Calculated properties

Within hybrid DFT (HSE06), the (Mg_Al–B_Al) defect complex in aluminum nitride (AlN) (charge 0, spin 1/2, about Cs symmetry) is found to have a total aluminum spin population of 0.01 electrons, a total boron spin population of 0.00 electrons, a total magnesium spin population of 0.00 electrons and a total nitrogen spin population of 0.99 electrons.

Within r²SCAN on HSE06 geometries, the Re_Al defect in corundum (alumina) (charge +2, spin 1, about C1 symmetry) is found to have a total aluminum spin population of 0.05 electrons, a total oxygen spin population of 0.52 electrons and a total rhenium spin population of 1.43 electrons.

Al on Ga's site next to Li on Ga's site in β-Ga2O3 in C2/m (charge +1, spin 3/2, on the Ga site with 4 O at a mean 1.84 Å and the Ga site with 6 O at a mean 2.00 Å, about C1 symmetry) was studied in hybrid DFT (HSE06) (remark: the ground state is unsure), where its total aluminum spin population equals -0.01 electrons, its total gallium spin population equals -0.05 electrons, its total lithium spin population equals -0.01 electrons and its total oxygen spin population equals 3.06 electrons.